crystal & space group & functional & largest persistent d-electron local moment in the paramagnet [μB] & maximum equal-time d-shell moment [μB] \\
\hline
FeVO4 & I-4m2, No. 119 & PBEsol+DMFT & 4.554 & 4.598 \\